Calculated properties

silicon dangling bond with C_2O back-bonds near the interface of a SiO2 layer on 3C-SiC(001), 0.8 Å into the 3C-SiC from interface 2 / r2SCAN meta-GGA (remark: one site in one model; the same calculation in HSE06 failed its lab check) / transition level above valence band of 3C-SiC (+1/0): 1.43 eV